amorphous InGaZnO4 of low density (4.75 g/cm³), O atom (neighbours Zn at 1.89 Å (which has 4 O), In at 2.07 Å (3 O), In at 2.15 Å (5 O); 2.95 Å from the defect) at an O vacancy holding one H (charge 0; as H on metal; the missing O was bonded to 2 In, 1 Ga and 1 Zn; nearest metals Zn at 2.0 Å, Ga at 2.2 Å, In at 2.6 Å, In at 2.9 Å and Ga at 3.2 Å)
functional: r²SCAN
remark: not checked against measurements; a learned potential made the glass; this form is never the stable one in HSE06
isotropic ¹⁷O hyperfine coupling: -65.0 MHz
principal ¹⁷O hyperfine value (smallest in size): -49.2 MHz
principal ¹⁷O hyperfine value (middle in size): -50.0 MHz
principal ¹⁷O hyperfine value (largest in size): -95.8 MHz